Calculated properties

According to DFT-PBEsol, a two-dimensional crystal of lead chloride (PbCl$_{2}$) (biaxially strained in plane by +4.5%) has a mean distance to the closest neighbouring atom of 2.924 Å, a thickness d from the bottommost to the topmost atom of 2.721 Å, a shortest center-to-vertex distance in the Pb coordination polyhedron of 2.924 Å and a d$_{max}$ from Pb to its first coordination shell of 2.924 Å.
According to DFT-PBEsol, Ti$_{2}$CH (space group R$\bar{3}$m, no. 166) (using the Hf$_{2}$CH cell parameters) has a mean distance to the closest neighbouring atom of 2.240 Å and an average distance from the Ti site to its 6 nearest neighbors of 2.298 Å.